Computed values

1. WSTe, two-dimensional crystal: GGA-PBE (remark: doubtful) conduction band minimum below the vacuum level 3.0 eV
2. rhombohedral In2SeS (space group R3m): SevenNet-l3i5+D3(BJ) (machine-learned potential) (remark: without LO-TO splitting) highest phonon wavenumber at q = 0 (without LO–TO splitting) 263 cm-1
3. cubic LiCdPtSn (space group F-43m): GGA-PBEsol (remark: without LO-TO splitting) highest phonon wavenumber at q = 0 (without LO–TO splitting) 301 cm-1
4. L10 TiGa, +2.4% biaxial strain parallel to (001), zero out-of-plane strain: GGA-PBEsol (remark: without LO-TO splitting) highest phonon wavenumber at q = 0 (without LO–TO splitting) 253 cm-1
5. cubic Sr2ZrHfO6 (space group Fm-3m): GGA-PBEsol calculated E_g^dir 3.463 eV
6. rhombohedral Co2Cu3 (space group R-3m): GGA-PBEsol D(E) averaged from about 0.2 eV below to about 0.2 eV above E_F 0.914 states/eV per atom, spin polarization ratio near the Fermi energy -62.63 %, max. atomic spin moment m_s 1.610 μ_B
7. ScB2N3 (space group Cmc21): GGA-PBE calculated band gap E_g 0.8 eV
8. hexagonal Zr3Fe4Sb2 (space group P-62m), uniaxial ε_[11-20] = +4.5%, ε_⊥ = 0: SCAN calculated band gap E_g 0.0 eV
9. rhombohedral AlAu (space group R-3m): SevenNet-0 (machine-learned potential) average volume per atom 18 Å^3/atom
10. tetragonal MnFe2Ni2 (space group P4/mmm), uniaxial ε_[001] = -2.25%, ε_⊥ = 0: MEAM (force field) E_strain 4.894 meV per atom, applied uniaxial stress (σ > 0 for tension) -6.076 GPa
11. monoclinic Nb2WMo2 (space group C2/m): GGA-PBEsol minimum first-shell distance around Mo 2.687 Å, largest Mo–ligand distance in the first coordination shell 3.243 Å
12. Li2MgNb2O7 (space group I4/mmm): GGA-PBEsol (remark: doubtful) hole effective mass (harmonic mean over directions) 1.998 m0